| Crystal | Symmetry | System | Theory | IP [eV] |
|---|---|---|---|---|
| C₆CoCs₂N₆Rb | P2₁/c | (010) facet, top layer N (out of CN₂), then CN (out of CN₂), C, Cs, N, C, RbCo, C, N, Cs, C, CN₂, CN₂ and C, from the bulk band edges | hybrid DFT (HSE06) | 8.73 |